r2SCAN-D4//ωB97X-D3(BJ) predicts that gaseous W(CO)2(NH3)⁻ (doublet, anion of: amminedicarbonyltungsten) has a ΔE_elec (quartet − doublet) of 0.17 eV.